DFT results

ωB97M-V//ωB97X-D3(BJ) run on gaseous MoCl(NH2), name: amidochloromolybdenum (remark: not checked against measurements; a ground state's spin is unsure) finished: adiabatic EA = 1.13 eV, VDE (anion) = 1.60 eV